First-principles data

Crystal, Case, Method, Remark, Arrhenius activation energy for reaction from the adsorbed state (250 °C) [eV], "log k (base 10, k in s⁻¹) for the surface reaction from the adsorbed state at 250 °C", lg of the reactive collision probability at the surface at 250 °C
amorphous SiO2 film surface with an areal OH density of 4.1/nm², "reaction O-H* + HfCl4 → O-HfCl3* + HCl at a full inhibitor layer of (3-aminopropyl)triethoxysilane (bound by APTES + H* → SiC7H18NO2* + C2H6O; 1.4 per nm²), 1.45 nm² cell, gas at 10 Pa", transition-state theory on optB88-vdW//r2SCAN+rVV10, "not checked against measurements; from a constrained structure, not a true saddle; one patch of a glass that a learned potential made; the products lie above the transition state; the slab has a lower form; with estimated vibrations", 0.12, 11.9, 0.0